Calculated properties

compound & space group & case & theory & remark & result & experimental value \\
\hline
Sr8Mo6O21 & R3 & no spin & r²SCAN & - & atomic volume 13.2 Å³/atom & - \\
Hg$_3$(BH$_4$)$_2$Te$_2$ & P1 & - & HSE & - & computed band gap 3.17 eV & - \\
tetragonal Na3SbS4 & P-421c & - & r2SCANh & - & net magnetic moment μ 0.00 Bohr magnetons per atom & - \\
Mn$_4$Ge & I4/m & - & r²SCAN & - & shear elastic modulus 50 GPa; Young's modulus 126 GPa & - \\
GaTaO$_4$ & I4$_1$/a & - & r²SCAN & - & atomic volume 10.0 Å³/atom & - \\
Ge$_3$MoN$_3$ & P4/nmm & - & r²SCAN & - & atomic volume 16.2 Å³/atom & - \\
RbPt$_2$S$_3$ & P-3m1 & - & HSEsol & - & computed smallest direct band-gap energy E$_g$,dir 2.32 eV; density 6.60 g/cc & - \\
K$_5$Ti$_6$Te$_{12}$ & Cm & - & r2SCAN+rVV10 & - & density 4.78 g/cc; E$_{hull}$ (compound itself excluded from the hull) 17 meV atom⁻¹; cohesive energy (E$_{coh}$) 3.80 eV atom⁻¹; total DOS at the Fermi energy 0.19 per eV per atom & - \\
Bi$_2$SiTe$_5$ & P-1 & - & r2SCAN+rVV10 & - & net magnetic moment μ 0.00 Bohr magnetons per atom & - \\
NiAuSn$_2$Bi$_4$ & C2/m & - & r2SCAN+rVV10 & - & density 9.98 g/cc; E$_{hull}$ (compound itself excluded from the hull) 26 meV atom⁻¹; cohesive energy (E$_{coh}$) 3.31 eV atom⁻¹; total DOS at the Fermi energy 0.31 per eV per atom & - \\
Ba2BiCoO5 & P-1 & - & r2SCAN+U & - & formation energy -2.08 eV atom⁻¹ & - \\
TiPtCu$_2$ & Pnma & - & r²SCAN & - & density 11.40 g/cc; E$_{hull}$ (compound itself excluded from the hull) 11 meV atom⁻¹; cohesive energy (E$_{coh}$) 5.04 eV atom⁻¹; total DOS at the Fermi energy 0.47 per eV per atom & - \\
Mn$_6$Fe$_{17}$O$_{32}$ & C2/m & - & r2SCAN+U & - & formation energy -1.75 eV atom⁻¹ & - \\
Fe$_2$TiO$_5$ & C2/m & - & r2SCAN+U & - & largest local moment 3.94 μB; saturation magnetization 0.00 T; energy of the lowest non-ferromagnetic order relative to the ferromagnetic state -181.5 meV per magnetic atom & - \\
LiMg$_2$CoFeS$_5$ & C2 & - & r²SCAN & - & computed smallest direct band-gap energy E$_g$,dir 1.56 eV & - \\
FeF$_3$ & P2$_1$/m & - & r2SCAN+U & - & computed band gap 3.70 eV & - \\
2H-MoSe$_2$ & - & - & HSE & - & computed smallest direct band-gap energy E$_g$,dir 1.82 eV & smallest direct gap = 1.57 eV (300 K, A exciton transition energy, exciton binding not added) \\
Sc$_2$SbAs & P6$_3$/mmc & - & r²SCAN & - & formation energy -1.35 eV atom⁻¹ & - \\
Ti$_6$Mo$_2$Ge & R-3 & (21-31)-oriented surface & r²SCAN & - & surface formation energy 2.07 J m⁻² & - \\
YCuOSe & P4/nmm & light: 520, lifetime: 1, gap: HSE06, bands: semilocal, shift: -0.12 & a photovoltaic cell's simulation (drift-diffusion from r2SCAN and HSE06, with an input set by hand) & with an input set by hand & monochromatic cell efficiency η at 520 nm 52.4 %; V$_{oc}$ under 520 nm laser irradiation 1.77 V; short-circuit responsivity under a 520 nm laser 382 mA/W; J–V curve fill factor at a laser wavelength of 520 nm 77 % & - \\
RhVO4 & Pnc2 & - & r²SCAN & - & E$_{hull}$ (compound itself excluded from the hull) 12 meV atom⁻¹ & - \\
MnFe$_2$O$_4$ & P3m1 & - & r2SCAN+U+rVV10 & - & largest local moment 4.06 μB; saturation magnetization 0.00 T; energy of the lowest non-ferromagnetic order relative to the ferromagnetic state -237 meV per magnetic atom & MnFe2O4 (spinel, Fd-3m): ordered moment = 4.6 μB (for Mn, 4.2 K, tetrahedral A-site average, about 81% Mn, rest Fe, neutron diffraction), saturation magnetisation = 0.5 T (293 K) \\
B2 FeCo & Pm-3m & (211)-oriented surface & r²SCAN & - & WF 4.22 eV & - \\
Ni$_3$TiO$_5$ & R-3m & - & r2SCAN+U & the magnetic order is undecided & net magnetic moment μ 0.33 Bohr magnetons per atom & - \\